compound; system; functional; remark; average length of the Pb–host bonds in the third atomic layer, directly beneath a dimer row [Å]
clean Si(001)-2×1 covered by a two-atomic-layer Ge overlayer; neutral Pb atom on Si's site, A = 2.36 nm² per surface cell; r²SCAN+rVV10; includes a rearrangement of the surface; 2.83